DFT results

m-HfO2, Zr_Hf–Al_Hf complex, charge 0, spin 1/2, about C1 symmetry, nucleus: Hf with 7 O at 2.02 to 2.29 Å, 2.29 Å from the atom with the most spin
functional: PBEsol on HSE06 geometries
remark: a lower, rearranged state exists; the isotropic part lacks core polarization
¹⁷⁷Hf isotropic hyperfine parameter a_iso: -12.4 MHz
¹⁷⁷Hf anisotropic hyperfine parameter b (A∥ = a + 2b): -0.52 MHz